{"formula": "cubic RuSi (ruthenium monosilicide)", "sg": "Pm-3m", "case": "one-dimensional strain normal to (100), laterally clamped", "xc": "RPBE", "remark": "past the first instability in r2SCAN", "true axial stress σt under 12% tensile strain [GPa]": 33.8, "true axial stress σt under 15% tensile strain [GPa]": 35.6, "true axial stress σt under 18% tensile strain [GPa]": 37.0, "true axial stress σt under 21% tensile strain [GPa]": 38.2, "true axial stress σt under 24% tensile strain [GPa]": 39.2, "true axial stress σt under 27% tensile strain [GPa]": 40.1}
{"formula": "hexagonal WC (tungsten monocarbide)", "sg": "P-6m2", "case": "structure type WC, [0001] tensile test with a constant 2 GPa equal triaxial tensile prestress, otherwise relaxed, stress and strain zeroed after prestressing", "xc": "DFT-PBEsol", "true axial stress σt under 1% tensile strain [GPa]": 8.81, "true axial stress σt under 2.5% tensile strain [GPa]": 21.2, "true axial stress σt under 5% tensile strain [GPa]": 39.7, "true axial stress σt under 7.5% tensile strain [GPa]": 55.4, "true axial stress σt under 10% tensile strain [GPa]": 69.0}
{"formula": "Mo (molybdenum)", "sg": "Im-3m", "case": "ordered substitutional alloy with Ti occupying 1/16 of the Mo sites, neutral Mo15Ti supercell, space group Pm-3m, uniaxial tension along [100], transverse stresses relaxed", "xc": "DFT-PBEsol", "true axial stress σt under 1% tensile strain [GPa]": 3.67, "true axial stress σt under 2.5% tensile strain [GPa]": 8.86, "true axial stress σt under 5% tensile strain [GPa]": 16.7, "true axial stress σt under 7.5% tensile strain [GPa]": 23.2, "true axial stress σt under 10% tensile strain [GPa]": 27.8, "true axial stress σt under 12.5% tensile strain [GPa]": 30.1}
{"formula": "cubic Rh (metallic rhodium)", "sg": "Fm-3m", "case": "one-dimensional strain normal to (110), laterally clamped", "xc": "RPBE", "remark": "past the first instability in r2SCAN", "true axial stress σt under 12% tensile strain [GPa]": 27.6, "true axial stress σt under 15% tensile strain [GPa]": 29.3, "true axial stress σt under 18% tensile strain [GPa]": 30.0, "true axial stress σt under 21% tensile strain [GPa]": 29.9, "true axial stress σt under 24% tensile strain [GPa]": 29.8, "true axial stress σt under 27% tensile strain [GPa]": 29.7}
{"formula": "W (wolfram)", "sg": "Im-3m", "case": "ordered substitutional alloy with As occupying 1/16 of the W sites, neutral W15As supercell, space group Pm-3m, uniaxial tension along [100], transverse stresses relaxed", "xc": "RPBE", "true axial stress σt under 1% tensile strain [GPa]": 3.08, "true axial stress σt under 2.5% tensile strain [GPa]": 7.32, "true axial stress σt under 5% tensile strain [GPa]": 13.0, "true axial stress σt under 7.5% tensile strain [GPa]": 17.2, "true axial stress σt under 10% tensile strain [GPa]": 19.9, "true axial stress σt under 12.5% tensile strain [GPa]": 21.5}
{"formula": "Ru (ruthenium metal)", "sg": "P63/mmc", "case": "ordered substitutional alloy with V occupying 1/16 of the Ru sites, charge-neutral Ru15V cell with P-6m2 symmetry, under [0001] uniaxial tensile stress, remaining stresses zero", "xc": "DFT-PBEsol", "true axial stress σt under 1% tensile strain [GPa]": 5.76, "true axial stress σt under 2.5% tensile strain [GPa]": 13.8, "true axial stress σt under 5% tensile strain [GPa]": 25.6, "true axial stress σt under 7.5% tensile strain [GPa]": 35.5, "true axial stress σt under 10% tensile strain [GPa]": 43.3, "true axial stress σt under 10.6% tensile strain [GPa]": 44.1}
{"formula": "cubic CoAl (cobalt monoaluminide)", "sg": "Pm-3m", "case": "[111] tensile test at a constant confining pressure of 4 GPa, other stresses relaxed, stress and strain measured from the hydrostatically compressed state", "xc": "DFT-r2SCAN", "remark": "run without spin, though a magnetic state lies lower at the highest stress", "true axial stress σt under 15% tensile strain [GPa]": 32.6, "true axial stress σt under 17.5% tensile strain [GPa]": 34.3, "true axial stress σt under 20% tensile strain [GPa]": 35.4, "true axial stress σt under 22.5% tensile strain [GPa]": 36.0, "true axial stress σt under 25% tensile strain [GPa]": 36.3, "true axial stress σt under 27.5% tensile strain [GPa]": 36.3}
{"formula": "cubic Al3Sc (scandium trialuminide)", "sg": "Pm-3m", "case": "L12 structure, confined uniaxial strain perpendicular to (100), laterally clamped cell", "xc": "DFT-PBEsol", "remark": "past the first instability in r2SCAN", "true axial stress σt under 33% tensile strain [GPa]": 18.3, "true axial stress σt under 36% tensile strain [GPa]": 18.0}